First-principles data

hydrolysis of the Si–O bond in the SiO$_{2}$ cluster model Si(OSiH$_{3}$)(OH)$_{2}$-OSiH$_{3}$ by H2O in aqueous solution, extra explicit H2O: 4, medium: pure water, mechanism: associative
functional: LC-ωPBE-D3(BJ)/SMD//B3LYP-D4
remark: this method missed its lab check
Gibbs free energy of the reactant complex relative to the separated reactants at 25 °C: 15.6 kJ mol⁻¹
Gibbs free energy of the first transition state (Si-O bond formation) relative to the separated reactants at 25 °C: 64.9 kJ mol⁻¹
ΔG of the first intermediate (adduct) vs. separated reactants at 25 °C: 57.8 kJ mol⁻¹
free energy of the second transition state (2 hydrogen transfers) with respect to the isolated reactants at 25 °C: 78.7 kJ mol⁻¹
free energy of intermediate 2 (an adduct) with respect to the isolated reactants at 25 °C: 79.9 kJ mol⁻¹
Gibbs free energy of the third intermediate (adduct) relative to the separated reactants at 25 °C: 75.4 kJ mol⁻¹

Ru(0001), with a quarter layer of O in hcp hollows (2×2), C atom (bonded to H and 2 C; one of 4 alike) of intact adsorbed NiCp2, coverage 0.99 per nm²
functional: RPBE ΔSCF on r2SCAN+rVV10 geometries
remark: its lab check passed, but had no case like this; partly dissociated, with a bond stretched by over 18%
binding energy of the C 1s photoemission line (zero at the Fermi level, calibrated using one measured line): 283.33 eV

HfO$_{2}$ on (001) silicon, O atom (bonded to 4 Hf at 2.04 to 2.41 Å; 2.6 Å from the defect's centre; 3.4 Å into the amorphous HfO2 from the interface) at an O vacancy (charge 0; 2.7 Å into the amorphous HfO2 from the interface) in a stack
functional: PBEsol ΔSCF on HSE06 geometries
remark: atoms' shifts narrowly missed their lab check; one small model of the interface
O 1s core-level shift (CLS) referenced to the same atom in the defect-free cell: 0.01 eV
O 1s initial-state shift referenced to the same atom without the defect: 0.12 eV
final-state component of the O 1s CLS vs. the same atom in the defect-free cell: -0.11 eV

the reaction MoI4* + Zn* → MoI3* + ZnI* on Mo(110) precovered with 14.3 Zn per nm², 1.12 nm² cell
functional: rev-vdW-DF2
remark: this method missed its lab check on clean surfaces' barriers; the path's real top is probably higher; only an estimate, as no saddle converged
E$_{act}$ vs. separately adsorbed reactants: 0.37 eV

hexagonal vanadium aluminum carbide (V$_{2}$AlC) (space group P6$_{3}$/mmc, no. 194), platinum diffusion via vacancies, Al-site substitutional–vacancy pair, vacancy also on the Al site
functional: r2SCAN
remark: this method missed its lab check; diffusion in real samples may be far faster
equilibrium-vacancy diffusion activation energy with μ_Al set to bulk Al: 3.98 eV

hexagonal titanium (Ti) (space group P6$_{3}$/mmc, no. 194), interstitial ruthenium diffusion
functional: r2SCAN
remark: not checked against measurements
formation energy of the highest transition state for Ru migration, referenced to bulk Ru: 1.10 eV

hydroxylated α-cristobalite SiO$_{2}$(101) (single silanols, 4.9 OH/nm²), reaction O-Ge(OMe)3* + H2O → O-Ge(OH)(OMe)2* + MeOH (co-reactant's ligand exchange; following O-H* + Ge(OMe)4 → O-Ge(OMe)3* + MeOH; the grafted Ge is bonded to one O of the surface), cell area 1.63 nm²
functional: HSE06-D3(BJ)//r2SCAN+rVV10
calculated band gap of the thin slab before the reaction step (surface states included): 7.11 eV
ε$_{HOMO}$ of the starting slab relative to the vacuum level: -8.27 eV
E$_{LUMO}$ − E$_{vac}$ of the slab before reaction: -1.16 eV
calculated energy gap of the reacted thin slab including surface states once any gaseous product has left: 6.83 eV
top of the slab's occupied states referenced to vacuum after the step once any gaseous product has left: -8.01 eV
E$_{LUMO}$ of the reacted slab vs. vacuum (any gas-phase product removed): -1.18 eV

amorphous In-Ga-Zn oxide (In:Ga:Zn = 1:1:2), O atom (bonded to 2 In, 1 Ga and 1 Zn; 2.96 Å from the defect) at an O vacancy holding two H (charge 0; as two H on metals; the missing O was bonded to 1 In, 1 Ga and 2 Zn; nearest metals In at 2.1 Å, Zn at 2.1 Å, Zn at 2.1 Å, Ga at 2.5 Å and Zn at 3.4 Å)
functional: r2SCAN
remark: not checked against measurements; a learned potential made the glass; with the core hole its sign may differ
ΔE$_{B}$(O 1s, initial state) with respect to the pristine-film O average: 0.54 eV
initial-state oxygen 1s core-electron binding energy minus that of the same atom without the defect: 0.10 eV

a-InGaZnO$_{4}$, reaction In-O + HBr → In-Br + H-O of one molecule with one In-O bond, one 2.08 Å bond taken as typical, In (attacked, 6 O neighbours) and O (leaving, 2 Ga and 2 In neighbours at 104°, 122° and 131° to the bond), bare site before the molecule comes
functional: r2SCAN+rVV10
remark: a learned potential made the glass
net Bader charge of the indium atom under attack: 1.97 e
net Bader charge on the departing O: -1.29 e

aqueous oxidation of the Si-Ge bond of SiH2-Ge on an edge of a ten-atom cage cut from silicon and capped with H, as on a (100) face, with Si elsewhere (a cluster model of SiGe) by HO2⁻, reactants plus 3 explicit H2O, etchant conc. 1 M, multistep oxidative route
functional: r2SCAN-D4/SMD//B3LYP-D4
remark: this method missed its lab check
Gibbs free energy of the reactant complex relative to the separated reactants at 25 °C: 18.8 kJ mol⁻¹
Gibbs free energy of the first transition state (Si-O bond formation) relative to the separated reactants at 25 °C: 36.7 kJ mol⁻¹
G(adduct intermediate) − G(separated reactants) at 25 °C: 6.2 kJ mol⁻¹
Gibbs free energy of TS2 (Ge–O bond formation, Si–Ge and O–O bond cleavage) relative to the separated reactants at 25 °C: 13.7 kJ mol⁻¹
Gibbs energy ΔG of the post-reactive complex relative to the reactants at infinite separation (25 °C): -380.5 kJ mol⁻¹

reactant-side complex on the gas-phase abstraction pathway from Ga(CH$_{3}$)$_{3}$ + F to Ga(CH$_{2}$)(CH$_{3}$)$_{2}$ + HF, doublet spin state
functional: r2SCAN-D4//ωB97X-D3(BJ)
remark: not checked against measurements
298 K enthalpy referenced to the isolated reactants: -297.2 kJ mol⁻¹

monoclinic zirconia (space group P2$_{1}$/c, no. 14), chlorine–scandium defect pair (Cl$_{O}$–Sc$_{Zr}$), charge -1, spin 1/2, on the O site with 3 Zr at a mean 2.09 Å, about C1 symmetry, nucleus: Zr with 7 O at 2.03 to 2.30 Å, 4.0 Å from the atom with the most spin
functional: r2SCAN on HSE06 geometries
spin density integrated over the atom's Voronoi cell: 0.028 electrons

surface reaction Al(CH$_{3}$)$_{3}$(a) → Al(CH$_{3}$)$_{2}$(a) + CH$_{3}$(a) on Al-terminated Al$_{3}$Ta(110) with Cl preadsorbed at 8.6 atoms nm⁻², supercell area of 1.4 nm²
functional: rev-vdW-DF2
remark: this method missed its lab check on clean surfaces' barriers; the layer has a lower arrangement that the search missed; the surface itself rearranges; counts from the reactant's rearranged layer; the top may be too high, as its layer is in a higher form than the reactant's; may include a further rebuilding of the surface; the clean surface was searched harder than the layer; only an estimate, as no saddle converged; it binds differently on the clean surface; the clean surface's value is doubtful
change in apparent activation energy relative to the clean surface, both measured from the gas phase: 1.16 eV

hydroxylated α-Al2O3(1-102), with 4.1 terminal OH and 4.1 bridging OH per nm², Cl atom (bonded to Al of the surface; accepting 2 H bonds from O) of reacted SiH2Cl2 (split into ClH2Si (on O) and Cl (on Al)), coverage 0.82 per nm²
functional: r2SCAN on r2SCAN+rVV10 geometries
remark: other products may be lower
Bader charge on Cl in the ground state: -0.76 e
q$_{Bader}$(Cl) with the core hole (hole charge included): 0.02 e
increase in the adsorbate's Bader electron population with the core hole (an overestimate of the charge transfer): 0.19

reaction Ti(N(CH3)2)3(Cp)* → Ti(N(CH3)2)2(Cp)* + N(CH3)2* on Si-terminated C54-TiSi2(111) precovered with 4.4 I per nm², supercell area of 1.82 nm²
functional: harmonic transition-state theory on rev-vdW-DF2
remark: this method missed its lab check on clean surfaces' barriers; the layer rearranges into a higher form than its reference, and a lower one may exist; may be too fast, as any rise to the separated fragments isn't counted
log10(k$_{f}$/s⁻¹) at 200 °C: 1.1
log10(k$_{f}$/s⁻¹) at 300 °C: 2.9
log10(k$_{f}$/s⁻¹) at 400 °C: 4.2
decadic logarithm of the reactive sticking coefficient at 300 °C in the absence of blocking by the layer: -10.6

monolayer PtSSe on monolayer PtSe$_{2}$, S-Pt-Se from the bottom, in AbC CbA stacking, stacking written from the bottom layer up, anion sites capitalized, lattice mismatch fully accommodated by strain
functional: rev-vdW-DF2
remark: not checked against measurements
electrostatic potential step Δφ across the slab (vacuum above minus below): 574.5 mV